DFT results

m-ZrO2 | DFT (r2SCAN) | density: 5.78 g/cm³ | energy above competing phases: -364 meV/atom | cohesive energy: 7.53 eV/atom; vs lab value: density 5.68 g/cm³ (α, monoclinic, 293 K), cohesive energy 7.59 eV per atom (atomization enthalpy at 298 K, from measured heats, thermochemical cycle)
Re2OsIr (space group Pmm2) | DFT (r2SCAN) | reflectance at 58.4 nm by TDDFT: 44.2 % | reflectance at 30.4 nm by TDDFT: 0.95 % | depth of absorption at 58.4 nm by TDDFT: 3.6 nm | depth of absorption at 30.4 nm by TDDFT: 23.1 nm
Ni4Si (space group I4/m) | r²SCAN with the coupling to phonons | Sommerfeld coefficient γ in r2SCAN, with any correction for spin-orbit coupling: 11.45 mJ/(mol K²)
GeTe2O6 (space group P2_1/c) | r²SCAN+rVV10 | density: 5.28 g/cm³ | energy above competing phases: 5 meV/atom | cohesive energy: 4.26 eV/atom
MnKSe2 (space group R-3m) | DFT (r2SCAN) | density: 4.29 g/cm³ | cohesive energy: 3.31 eV/atom | states at Fermi level: 0.262 per eV per atom
V2TiO7 (space group R-3) | r²SCAN+U | electronic permittivity: 4.75 | lowest optical vibration at Γ: 23 cm⁻¹ | highest vibration at Γ, with the longitudinal shift: 1062 cm⁻¹ | width of negative permittivity between 770 and 1250 cm⁻¹: 233 cm⁻¹
Au3Cs4Cl (space group I4/mmm) | Boltzmann transport with scattering in proportion to the density of states (r²SCAN's bands fitted to HSE06's, with spin-orbit coupling) | Seebeck coefficient with 10²¹ electrons per cm³ at 600 K, with scattering in proportion to the density of states: 11 μV/K | Seebeck coefficient with 10²¹ holes per cm³ at 600 K, with scattering in proportion to the density of states: 44 μV/K
Sc3O4F (space group Cmcm) | DFT (r2SCAN) | electronic permittivity by r2SCAN: 3.55
Ag3Eu6TlTe14 (space group P6_3/mcm) | hybrid DFT (HSE06) | calculated band gap: 1.08 eV
Ga2Fe4SrBa5Si3O21 (space group P2) | r²SCAN+U | calculated least direct gap: 2.40 eV
ordered Mg0.5Zn0.5Cl2 (space group I4_1cd), temperature: 300 | Boltzmann equation in r²SCAN | mean lattice thermal conductivity at 300 K by the Boltzmann equation in r2SCAN: 0.32 W/(m K) | lattice thermal conductivity in its worst direction at 300 K by the Boltzmann equation in r2SCAN: 0.28 W/(m K) | ratio of the best direction's lattice thermal conductivity to the worst's at 300 K by the Boltzmann equation in r2SCAN: 1.39 | mean width of the phonons, as a share of their frequency, in r2SCAN at 300 K: 5.1 % | share of the lattice thermal conductivity that is tunnelling between modes in r2SCAN at 300 K: 61 %
CdSb-type ZnSb(001) | DFT (r2SCAN) | surface energy: 0.37 J/m2